{"compound": "MgZr₄C₃", "space_group": "No. 194", "method": "r2SCAN meta-GGA", "average surface energy γ_avg of the Wulff particle [J m⁻²]": 1.63, "Wulff area ratio A_{hkl}/A_total for the dominant form [%]": 38.7, "particle flatness (Wulff model)": 1.37, "elongation ratio of the Wulff shape": 1, "formation energy of a 5 nm nanoparticle [eV per atom]": -0.561}
{"compound": "V₅Ge", "space_group": "No. 65", "method": "DFT (PBEsol)", "average surface energy γ_avg of the Wulff particle [J m⁻²]": 2.506, "Wulff area ratio A_{hkl}/A_total for the dominant form [%]": 36, "particle flatness (Wulff model)": 1.06, "elongation ratio of the Wulff shape": 1.06, "Wulff shape sphericity Ψ": 0.94, "formation energy of a 5 nm nanoparticle [eV per atom]": 0.054}
{"compound": "ZrIrZn", "space_group": "No. 63", "method": "DFT (PBEsol)", "average surface energy γ_avg of the Wulff particle [J m⁻²]": 1.93, "Wulff area ratio A_{hkl}/A_total for the dominant form [%]": 29, "particle flatness (Wulff model)": 1.131, "elongation ratio of the Wulff shape": 1.09, "Wulff shape sphericity Ψ": 0.94, "formation energy of a 5 nm nanoparticle [eV per atom]": -0.460}
{"compound": "Ca₄Cd₃Pb", "space_group": "No. 229", "method": "r2SCAN+rVV10", "average surface energy γ_avg of the Wulff particle [J m⁻²]": 0.857, "Wulff area ratio A_{hkl}/A_total for the dominant form [%]": 58, "particle flatness (Wulff model)": 1, "elongation ratio of the Wulff shape": 1, "Wulff shape sphericity Ψ": 0.95, "formation energy of a 5 nm nanoparticle [eV per atom]": -0.301}
{"compound": "Zr₃Au", "space_group": "No. 221", "method": "r2SCAN meta-GGA", "average surface energy γ_avg of the Wulff particle [J m⁻²]": 1.709, "particle flatness (Wulff model)": 1, "elongation ratio of the Wulff shape": 1, "Wulff shape sphericity Ψ": 0.98, "formation energy of a 5 nm nanoparticle [eV per atom]": 0.025}
{"compound": "Y₂SbSe", "space_group": "No. 166", "method": "r2SCAN+rVV10", "average surface energy γ_avg of the Wulff particle [J m⁻²]": 0.719, "Wulff area ratio A_{hkl}/A_total for the dominant form [%]": 96, "particle flatness (Wulff model)": 1.01, "elongation ratio of the Wulff shape": 1, "Wulff shape sphericity Ψ": 0.81, "formation energy of a 5 nm nanoparticle [eV per atom]": -1.554}
{"compound": "ScTaN₂", "space_group": "No. 123", "method": "r2SCAN meta-GGA", "average surface energy γ_avg of the Wulff particle [J m⁻²]": 1.466, "Wulff area ratio A_{hkl}/A_total for the dominant form [%]": 69, "particle flatness (Wulff model)": 1, "elongation ratio of the Wulff shape": 1.13, "formation energy of a 5 nm nanoparticle [eV per atom]": -1.526}
{"compound": "BaZn(SeO₃)₂", "space_group": "No. 14", "method": "r2SCAN meta-GGA", "average surface energy γ_avg of the Wulff particle [J m⁻²]": 0.32, "Wulff area ratio A_{hkl}/A_total for the dominant form [%]": 56, "particle flatness (Wulff model)": 1.17, "elongation ratio of the Wulff shape": 1.71, "Wulff shape sphericity Ψ": 0.846, "formation energy of a 5 nm nanoparticle [eV per atom]": -1.542}
{"compound": "L11 PdAg", "space_group": "No. 166", "method": "r2SCAN meta-GGA", "average surface energy γ_avg of the Wulff particle [J m⁻²]": 1.297, "particle flatness (Wulff model)": 1, "elongation ratio of the Wulff shape": 1.04, "Wulff shape sphericity Ψ": 0.93, "formation energy of a 5 nm nanoparticle [eV per atom]": 0.090}
{"compound": "Ir3Zn", "space_group": "R-3m", "method": "r2SCAN meta-GGA", "average surface energy γ_avg of the Wulff particle [J m⁻²]": 2.10, "particle flatness (Wulff model)": 1.11, "elongation ratio of the Wulff shape": 1, "Wulff shape sphericity Ψ": 0.89, "formation energy of a 5 nm nanoparticle [eV per atom]": 0.180}
{"compound": "W7Mo", "space_group": "P4/mmm", "method": "r2SCAN meta-GGA", "average surface energy γ_avg of the Wulff particle [J m⁻²]": 3.59, "Wulff area ratio A_{hkl}/A_total for the dominant form [%]": 33.2, "particle flatness (Wulff model)": 1, "elongation ratio of the Wulff shape": 1.01, "Wulff shape sphericity Ψ": 0.96, "formation energy of a 5 nm nanoparticle [eV per atom]": 0.443}
{"compound": "Zn₂SeS", "space_group": "No. 115", "method": "DFT (PBEsol)", "average surface energy γ_avg of the Wulff particle [J m⁻²]": 0.453, "Wulff area ratio A_{hkl}/A_total for the dominant form [%]": 67, "particle flatness (Wulff model)": 1.01, "elongation ratio of the Wulff shape": 1, "Wulff shape sphericity Ψ": 0.90, "formation energy of a 5 nm nanoparticle [eV per atom]": -0.659}